First-principles data

1. a-InGaZnO<sub>4</sub> (cooling rate 270 K/ps), O atom (neighbours Ga at 1.83 Å (which has 4 O), Zn at 1.83 Å (3 O), Zn at 1.94 Å (4 O); 2.72 Å from the defect) at an O vacancy holding one H (charge -1; as H on metal; the missing O was bonded to 1 In, 1 Ga and 2 Zn; nearest metals Ga at 1.9 Å, Zn at 2.4 Å, Zn at 2.5 Å, In at 2.9 Å and Ga at 3.4 Å): LAK ΔSCF on r2SCAN geometries (remark: not checked against measurements; a learned potential made the glass; it may ionize in a larger cell; metals trap two of the electrons, and in HSE06 such forms are almost never as stable as charge +1; without the cell's charged background, about 0.2 eV higher per unit of positive charge) O 1s XPS binding energy shift vs. the mean over O atoms in the defect-free film 0.41 eV